DFT results

Crystal, Space group, expt., Functional, Result
chalcopyrite AlCuS₂, -, refractive index = 2.4 (chalcopyrite), DFT (r2SCAN), n (E ⊥ c) 2.457; refractive index for light polarized along the c axis 2.435
monoclinic ZnBeSe₂ (zinc beryllium selenide), #8, -, DFT (r2SCAN), refractive index for light polarized at θ = 85° from z and φ = 0° from x 2.437; refractive index for light polarized along the b axis 2.439; refractive index for light polarized at θ = 5° from z and φ = 180° from x 2.465
orthorhombic H₂LiO₃P, #33, "H2LiO3P (phase not stated): refractive index = 1.537 (single crystal, at 579 nm, least principal value), refractive index = 1.539 (single crystal, at 644 nm, middle principal value)", DFT (r2SCAN), n (E ∥ a) 1.524; refractive index for light polarized along the b axis 1.540; refractive index for light polarized along the c axis 1.520
trigonal Al₂S₁₄SiY₆, #143, -, DFT (r2SCAN), n (E ⊥ c) 2.527; refractive index for light polarized along the c axis 2.501
rhombohedral perovskite Br₃CsGe, -, -, r2SCAN and r2SCAN+rVV10, n (E ⊥ c) 2.261; refractive index for light polarized along the c axis 2.234
orthorhombic BaCaMgPSb, #36, -, DFT (r2SCAN), n (E ∥ a) 2.858; refractive index for light polarized along the b axis 2.867; refractive index for light polarized along the c axis 2.890
rhombohedral AlAsCdSe, #160, -, DFT (r2SCAN), n (E ⊥ c) 2.699; refractive index for light polarized along the c axis 2.774
Na2GeO3, Cmc21, "refractive index = 1.59 (orthorhombic, at 589 nm, single value), refractive index = 1.59 (orthorhombic, at 589 nm)", DFT (r2SCAN), n (E ∥ a) 1.594; refractive index for light polarized along the b axis 1.601; refractive index for light polarized along the c axis 1.617
orthorhombic Cd₂MgSSe₂, #36, -, r2SCAN and r2SCAN+rVV10, n (E ∥ a) 2.286; refractive index for light polarized along the b axis 2.286; refractive index for light polarized along the c axis 2.303
trigonal AsGeInS, #156, -, r2SCAN and r2SCAN+rVV10, n (E ⊥ c) 3.133; refractive index for light polarized along the c axis 2.790
rhombohedral Ga₃O₇P, #160, -, DFT (r2SCAN), n (E ⊥ c) 1.786; refractive index for light polarized along the c axis 1.801
orthorhombic La₃AlS₆ (lanthanum aluminum sulfide), #36, -, DFT (r2SCAN), n (E ∥ a) 2.361; refractive index for light polarized along the b axis 2.327; refractive index for light polarized along the c axis 2.375
SnHPO3, Cc, -, r2SCAN and r2SCAN+rVV10, refractive index for light polarized at θ = 32° from z and φ = 0° from x 1.831; refractive index for light polarized along the b axis 1.882; refractive index for light polarized at θ = 58° from z and φ = 180° from x 1.892
orthorhombic BiInSe₃ (bismuth indium selenide), #36, -, r2SCAN and r2SCAN+rVV10, n (E ∥ a) 3.434; refractive index for light polarized along the b axis 2.898; refractive index for light polarized along the c axis 3.271
C24H20BNa, I-42m, -, r2SCAN and r2SCAN+rVV10, n (E ⊥ c) 1.693; refractive index for light polarized along the c axis 1.627
CdZn4Te5, P3m1, -, DFT (r2SCAN), n (E ⊥ c) 2.745; refractive index for light polarized along the c axis 2.788
hexagonal BDy₃O₉W, #173, -, DFT (r2SCAN), n (E ⊥ c) 2.021; refractive index for light polarized along the c axis 2.049
trigonal W₂MoTe₆ (tungsten molybdenum telluride), #156, -, DFT (r2SCAN), n (E ⊥ c) 4.165; refractive index for light polarized along the c axis 2.606
AgAlO2, Pna21, -, DFT (r2SCAN), n (E ∥ a) 1.957; refractive index for light polarized along the b axis 1.959; refractive index for light polarized along the c axis 1.973
tetragonal AgCd₂GaTe₄ (silver cadmium gallium telluride), #121, -, DFT (r2SCAN), n (E ⊥ c) 2.918; refractive index for light polarized along the c axis 2.913
Ag6TaVS8, P-4m2, -, DFT (r2SCAN), n (E ⊥ c) 2.233; refractive index for light polarized along the c axis 2.232
Al5O6(BO3), Cmc21, -, DFT (r2SCAN), n (E ∥ a) 1.617; refractive index for light polarized along the b axis 1.594; refractive index for light polarized along the c axis 1.605
monoclinic CaY₄S₇ (calcium yttrium sulfide), #8, -, DFT (r2SCAN), refractive index for light polarized at θ = 28° from z and φ = 0° from x 2.389; refractive index for light polarized at θ = 62° from z and φ = 180° from x 2.460; refractive index for light polarized along the b axis 2.508
Ba2YInTe5, Cmc21, -, r2SCAN and r2SCAN+rVV10, n (E ∥ a) 2.820; refractive index for light polarized along the b axis 2.653; refractive index for light polarized along the c axis 2.773